formula & space group & case & theory & remark & result \\
\hline
YFe2O4 & P2/m, monoclinic & nickel incorporated on the iron sublattice, substitution level 1/8 & HSE06 & doubtful: the cells may differ in a second way, such as a distortion that only some of them made, so their differences needn't come from the stated change & largest single-site spin moment (m_max) 4.003 μB \\
SiO2 & I41/amd & N substituting for O (site 1 of 3), 3.12% N & DD-PBE0 & - & calculated E_LUMO − E_HOMO 6.994 eV; cell spin magnetic moment 1 μB; largest single-site spin moment (m_max) 0.635 μB \\